DFT results

We ran DFT-r2SCAN on orthorhombic AlPt2 (space group Pnma) (+2.4% biaxial strain in the (010) plane) and found that its density of states within about 0.4 eV of the Fermi energy is 0.353 states/eV per atom and its average of the two in-plane principal stresses (tension taken as positive) is 5.591 GPa.
When rhombohedral MoMgN2 (space group R-3m) is calculated with DFT-r2SCAN, the second-order elastic constant C13 is 149.8 GPa, the second-order elastic constant C33 is 444.7 GPa, the second-order elastic constant C44 is 144.1 GPa, the polycrystalline Poisson's ratio ν (Hill average) is 0.241, the isotropic aggregate VP is 8.477 km/s and the shear sound speed (polycrystalline) is 4.954 km/s.
We ran DFT-HSE06 on Mn3Co2PtNi2 (space group Fmmm) (remark: doubtful: the cell isn't fully relaxed) and found that its ΔEf is -0.28 eV/atom.
When hexagonal CdGaZr4C2 (space group P-6m2) is calculated with SG4, the density of states within about 0.2 eV of the Fermi energy is 0.557 states/eV per atom.
We ran DFT (LDA) on tetragonal ordered ZnSe0.2Te0.8 (space group I-4) and found that its cell volume per atom is 25.6 A^3/atom.
We ran MACE-MPA-0 (machine-learned potential) on BaVNiP2 (space group I-4m2) (-1% biaxial strain in the (001) plane) and found that its cell volume per atom is 19.4 A^3/atom.
We ran ωB97X on monoclinic AsSe (space group P21/c) (at 4 GPa) and found that its calculated Eg^dir is 6.193 eV.
We ran PET-OMat-S (machine-learned potential) on CuFe4AlTe8 (space group P-42m) (remark: not the ground state) and found that its second-order elastic constant C44 is 7.74 GPa, its polycrystalline Poisson's ratio ν (Hill average) is 0.374, its isotropic aggregate VP is 2.456 km/s, its shear sound speed (polycrystalline) is 1.103 km/s and its Debye temperature derived from elastic moduli is 120.6 K.
We ran DFT-HSE06 on trigonal Al5InAs3P3 (space group P3m1) (at 6 GPa) and found that its cell volume per atom is 21.0 A^3/atom.
We ran PET-OMat-S+D3(BJ) (machine-learned potential) on orthorhombic ordered Hf0.5Zr0.5Se5 (space group Amm2) (-3.6% biaxial strain in the (001) plane, other dimensions held) and found that its energy difference ΔE with respect to the unstrained lattice is 24.17 meV atom⁻¹ and its average of the two in-plane principal stresses (tension taken as positive) is -4.611 GPa.
We ran HSE06+D3 on tetragonal CSe2 (space group P42/mnm) (at 1 GPa) and found that its a-axis length is 5.377 Å, its c-axis length is 6.052 Å, its density ρ is 3.226 g/cm^3, its nearest-neighbor distance averaged over all atoms is 1.683 Å, its shortest center-to-vertex distance in the Se coordination polyhedron is 1.683 Å and its distance from selenium to the furthest atom in its first coordination sphere is 1.683 Å.
We ran DFT-PBEsol on rhombohedral CrZr4N5 (space group R-3m) (+1.2% uniaxial strain along [0001]) and found that its cell volume per atom is 11.1 A^3/atom.